DFT results

Compound & Space group & System & Functional & Remark & Isotropic component of the ¹⁷⁷Hf hyperfine tensor [MHz] & Axial part (A∥ − A_iso)/2 of the ¹⁷⁷Hf hyperfine tensor [MHz] \\
\hline
monoclinic HfO₂ & P2₁/c & Ba_{Hf}-Ta_{Hf} associate, charge 0, spin 1/2, about C1 symmetry, nucleus: Hf with 7 O at 2.03 to 2.23 Å, 2.16 Å from the atom with the most spin & r²SCAN on HSE06 geometries & this charge is never the stable one; the isotropic part lacks core polarization & -9.87 & -0.55 \\